Computed values

[DFT-r2SCAN] orthorhombic praseodymium nickel germanide (PrNiGe) [Pnma]: universal elastic anisotropy (A_U) = 1.1
[DFT-r2SCAN] tetragonal intermetallic SrMg₈Ir₄ [I4/mmm]: universal elastic anisotropy (A_U) = 0.56
[DFT-r2SCAN] ScTiCu4 [P4/mmm]: universal elastic anisotropy (A_U) = 3.1
[DFT-r2SCAN] tetragonal intermetallic Ti₃VCo₂ [P4/mmm]: universal elastic anisotropy (A_U) = 0.26
[DFT-r2SCAN] In3Ga8Al3 [Immm]: universal elastic anisotropy (A_U) = 0.65
[DFT-r2SCAN] tetragonal intermetallic Ti₃Fe₄Ga [P4/mmm]: universal elastic anisotropy (A_U) = 0.20
[DFT-r2SCAN] cubic intermetallic Pd₇Au [Fm-3m]: universal elastic anisotropy (A_U) = 0.90
[DFT-r2SCAN] monoclinic HfNi₂Pd₂Sb₄Zr₂ [Pm]: universal elastic anisotropy (A_U) = 0.43